* Ag2CuSe4Te in I-4: r2SCAN+rVV10 single-crystal elastic constant C13 51.9 GPa, single-crystal elastic constant C33 59.3 GPa, single-crystal elastic constant C66 10.2 GPa
* Al2Ga5Mg2 in P-1: r2SCAN single-crystal elastic constant C25 0.2 GPa, single-crystal elastic constant C34 -3.1 GPa, single-crystal elastic constant C35 -0.8 GPa, single-crystal elastic constant C36 -0.9 GPa